CoRu on Al2O3 by r²SCAN (remark: a learned potential made the glass) → vacuum WF of the gate electrode with the dielectric removed 4.494 eV, ideal work of separation with unrelaxed surfaces 1.543 J m⁻²